Li–Cl pair (neutral atoms, isolated), lowest electronic state found, head-on collision, vs. center-of-mass energy by scalar-relativistic MP2 (remark: not checked against measurements) -> r$_{min}$ at 1000 eV 0.2299 Å